With PBEsol with the coupling to phonons, we obtain for LiZr2Tc (space group Fm-3m) a Sommerfeld coefficient γ of 13.62 mJ/(mol K²).
With PBEsol with the coupling to phonons, we obtain for ThMg2 (space group Fd-3m) a Sommerfeld coefficient γ of 9.60 mJ/(mol K²).